formula & case & theory & remark & alloy formation energy referenced to the corresponding ZrTiSeS5 and ZrTiSeO5 sheets [meV atom⁻¹] \\
\hline
ZrTiSeS2O3 & two-dimensional crystal & GGA-PBEsol & doubtful: the cell and its end members may not have kept one structure & 157.3 \\